[r2SCAN ΔSCF] low quartz (SiO2), Sn_Si–Na_i, charge +1, atom: O with 1 Si at 1.63 Å, 1 Sn at 1.94 Å and 1 Na at 2.36 Å, 1.9 Å from the defect (remark: such values missed their lab check): ΔEB(O 1s) relative to the perfect crystal = 0.61 eV, initial-state contribution to the O 1s core-level shift relative to the perfect crystal = 1.22 eV, final-state relaxation contribution to the O 1s BE shift from the perfect-lattice value = -0.61 eV